DFT-LDA run on Hf2Nb2SeS3Te4 [P1] (remark: doubtful: it includes the strain energy of another functional's geometry) finished: energy of mixing from HfNbSe2Te2 and HfNbS2Te2 in the Cm structure = 5.496 meV/atom
HSE06+D3(BJ) run on Hf2Nb2Se3STe4 [P1] (remark: doubtful: it includes the strain energy of another functional's geometry) finished: energy of mixing from HfNbSe2Te2 and HfNbS2Te2 in the Cm structure = 5.105 meV/atom